{"formula": "diamond cubic silicon", "case": "Cl-Bi pair (Cl_i–Bi_Si), charge 0, C1 but nearly Cs symmetry, atom: the defect's Cl, with 1 Si and 1 Bi as neighbours", "xc": "r2SCAN", "remark": "may depend on the cell's size and k-points", "largest principal self-force constant with all other atoms frozen [eV/Å²]": 19.0, "second-largest eigenvalue of the single-atom Hessian (all other atoms frozen) [eV/Å²]": 3.44, "smallest eigenvalue of the on-site force-constant matrix with all other atoms held fixed [eV/Å²]": 0.61}
{"formula": "beta-silicon nitride", "case": "interstitial N (N_i), charge -1, C1 symmetry, atom: the defect's N, with 1 N and 2 Si as neighbours", "xc": "r2SCAN", "remark": "the structure may be metastable in r2SCAN; the defect has a further local mode, which wasn't calculated", "largest principal self-force constant with all other atoms frozen [eV/Å²]": 37.7, "second-largest eigenvalue of the single-atom Hessian (all other atoms frozen) [eV/Å²]": 22.1, "smallest eigenvalue of the on-site force-constant matrix with all other atoms held fixed [eV/Å²]": 12.3}
{"formula": "α-quartz SiO2", "sg": "P3221", "case": "N on O's site next to interstitial Na, charge +1, C1 symmetry, atom: the defect's N, with 2 Si and 1 Na as neighbours", "xc": "r2SCAN", "largest principal self-force constant with all other atoms frozen [eV/Å²]": 43.7, "second-largest eigenvalue of the single-atom Hessian (all other atoms frozen) [eV/Å²]": 12.8, "smallest eigenvalue of the on-site force-constant matrix with all other atoms held fixed [eV/Å²]": 6.75}
{"formula": "4H-silicon carbide", "sg": "No. 186", "case": "C-Al pair (C_i–Al_Si), 4H polytype, charge 0, Cs symmetry, atom: the defect's C, with 1 C, 2 Si and 1 Al as neighbours", "xc": "r2SCAN", "largest principal self-force constant with all other atoms frozen [eV/Å²]": 80.0, "second-largest eigenvalue of the single-atom Hessian (all other atoms frozen) [eV/Å²]": 12.5, "smallest eigenvalue of the on-site force-constant matrix with all other atoms held fixed [eV/Å²]": 8.47}
{"formula": "alpha-Al2O3", "sg": "R-3c", "case": "Si on Al's site next to interstitial H, charge 0, C1 symmetry, atom: the defect's Si, with 1 H and 5 O as neighbours", "xc": "r2SCAN", "remark": "the structure may be metastable in r2SCAN", "largest principal self-force constant with all other atoms frozen [eV/Å²]": 52.3, "second-largest eigenvalue of the single-atom Hessian (all other atoms frozen) [eV/Å²]": 18.5, "smallest eigenvalue of the on-site force-constant matrix with all other atoms held fixed [eV/Å²]": 16.8}
{"formula": "baddeleyite-type hafnia", "case": "Si-N pair (Si_Hf–N_O), charge -1, at a 4-fold site of O, C1 symmetry, atom: the defect's N, with 1 Si, 3 Hf and 4 O as neighbours", "xc": "r2SCAN", "largest principal self-force constant with all other atoms frozen [eV/Å²]": 26.4, "second-largest eigenvalue of the single-atom Hessian (all other atoms frozen) [eV/Å²]": 15.1, "smallest eigenvalue of the on-site force-constant matrix with all other atoms held fixed [eV/Å²]": 12.9}